Computed values

| compound | case | theory | remark | result |
|---|---|---|---|---|
| O-vacancy defect with H and F added, near the a-HfO$_2$/a-In$_3$GaZn$_2$O$_8$ heterointerface | d$_{int}$ = 0.1 Å (in a-HfO$_2$, from interface #1) | HSE06 | one site in one model; a lower structure may be missing; not checked against measurements | reaction energy for passivation with H$_2$ and F$_2$ molecules as sources and sinks of atoms (negative if exothermic), E$_F$ at mid-gap of amorphous In$_3$GaZn$_2$O$_8$ -4.17 eV; passivation reaction energy (negative if exothermic) from HF (Fermi level at mid-gap of amorphous In3GaZn2O8) -1.27 eV |
| O-vacancy defect with H and F added, near the a-Al$_2$O$_3$/a-InGaZnO$_4$ heterointerface | d$_{int}$ = 2.4 Å (in a-InGaZnO$_4$, from interface #1) | HSE06 | one site in one model; a nearby site is lower; a lower state of another sort isn't counted; a lower structure may be missing; not checked against measurements | reaction energy for passivation with H$_2$ and F$_2$ molecules as sources and sinks of atoms (negative if exothermic), E$_F$ at mid-gap of amorphous InGaZnO$_4$ -5.64 eV; passivation reaction energy (negative if exothermic) from HF (Fermi level at mid-gap of amorphous InGaZnO4) -2.74 eV |
| O monovacancy with additional H and F near the interface of amorphous InGaZnO$_4$ capped with amorphous SiO$_2$ (model 2) | d$_{int}$ = 1.7 Å (in a-SiO$_2$, from interface #1) | r²SCAN | one site in one model; includes a wider rearrangement of the stack; the defect moves or rebonds away from this site; not checked against measurements | reaction energy for passivation with H$_2$ and F$_2$ molecules as sources and sinks of atoms (negative if exothermic), E$_F$ at mid-gap of amorphous InGaZnO$_4$ -4.96 eV; passivation reaction energy (negative if exothermic) from HF (Fermi level at mid-gap of amorphous InGaZnO4) -2.14 eV |
| O-vacancy defect with H and F added, near the a-HfO$_2$/a-InGa$_3$Zn$_2$O$_8$ heterointerface | d$_{int}$ = 0.7 Å (in a-InGa$_3$Zn$_2$O$_8$, from interface #1) | HSE06 | one site in one model; a nearby site is lower; a lower state of another sort isn't counted; a lower structure may be missing; not checked against measurements | reaction energy for passivation with H$_2$ and F$_2$ molecules as sources and sinks of atoms (negative if exothermic), E$_F$ at mid-gap of amorphous InGa$_3$Zn$_2$O$_8$ -4.04 eV; passivation reaction energy (negative if exothermic) from HF (Fermi level at mid-gap of amorphous InGa3Zn2O8) -1.13 eV |